monoclinic ordered Ge1.5Si1.5N4 [Pm, monoclinic], +1.5% biaxial strain in the (100) plane / DFT-PBEsol / unit-cell parameter a: 7.783 Å / length of lattice vector b: 3.040 Å / lattice constant c: 7.949 Å / density: 4.233 g/cm^3 / mean nearest-neighbour (NN) spacing: 1.772 Å / minimum first-shell distance around Ge: 1.826 Å
alpha′-Ag3In, +3% uniaxial strain along [001], other dimensions held / MACE-MPA-0 (machine-learned potential) / E_strained − E_unstrained: 4.297 meV atom⁻¹ / uniaxial stress (tension positive): 2.339 GPa
cubic SrSnO3 [Pm-3m, cubic], on the lattice of BaSnO3 / PET-OMAD-S (machine-learned potential) / isotropic aggregate VP: 6.157 km/s / polycrystalline transverse sound velocity: 3.670 km/s / Debye temperature from elastic wave velocities: 501.3 K
NbMoPt6 [P-6m2], -2% uniaxial strain along [0001] / DFT-r2SCAN / average volume per atom: 15.4 Å3/atom
CdZnP4 [F222] / vdW-DF-cx / calculated band gap: 0.84 eV
hexagonal ordered Ta0.5Nb0.5C [P-6m2, hexagonal] / PBEsol+SOC / DOS near EF (about ±0.2 eV): 0.802 states/eV per atom / mean Fermi speed: 3.477 10⁵ m/s
orthorhombic Ta2O5 [Pmm2, orthorhombic] / r²SCAN+rVV10 / average electron effective mass: 0.59 m_0
orthorhombic PdTe2 [Pbca, orthorhombic] / PET-MAD-S 1.6 (machine-learned potential) (remark: doubtful: it includes the strain energy of another functional's geometry) / energy relative to the pyrite phase: 3.090 meV atom⁻¹
monoclinic Hf8C3N3 [C2/m, monoclinic] / PET-OMAD-S (machine-learned potential) / shear modulus (VRH average): 121.5 GPa / Young's modulus E in the Hill approximation: 304.2 GPa / ν_VRH: 0.252 / isotropic aggregate VP: 5.256 km/s / polycrystalline transverse sound velocity: 3.026 km/s / Debye temperature from elastic wave velocities: 420.5 K
trigonal ordered Mg0.5Zn0.5O [P3m1, trigonal] / DFT-PBE (remark: doubtful: it includes the strain energy of another functional's geometry) / relative total energy (C2 phase taken as zero): -15.59 meV atom⁻¹
orthorhombic CdHg2Te3 [C222, orthorhombic] / Stillinger-Weber (force field) / average volume per atom: 33.8 Å3/atom
monoclinic ordered Y3Sc0.5Al0.5N4 [C2/m, monoclinic] / SevenNet-0 (machine-learned potential) / shear modulus (VRH average): 81.81 GPa / Young's modulus E in the Hill approximation: 209.9 GPa
CaF2-type NiSi2, -0.8% uniaxial strain along [001] / PET-OMAD-S (machine-learned potential) / lowest optical-branch frequency at the BZ center (negative for an imaginary mode): 312.9 cm⁻¹
orthorhombic ordered AlP0.25As0.75 [Pmm2, orthorhombic], -0.8% biaxial strain in the (001) plane / DFT-PBE / average electron effective mass: 0.37 m_0
orthorhombic NbWO4 [Cmmm, orthorhombic], -2.4% biaxial strain in the (001) plane / DFT-PBE / DOS near EF (about ±0.2 eV): 0.510 states/eV per atom / E_strained − E_unstrained: 21.08 meV atom⁻¹ / mean in-plane normal stress in the tension-positive convention: -11.72 GPa
orthorhombic Pt10Zn3Sn3 [Amm2, orthorhombic], +2.4% biaxial strain in the (100) plane / DFT-PBEsol / DOS near EF (about ±0.4 eV): 0.315 states/eV per atom / E_strained − E_unstrained: 10.50 meV atom⁻¹ / mean in-plane normal stress in the tension-positive convention: 4.143 GPa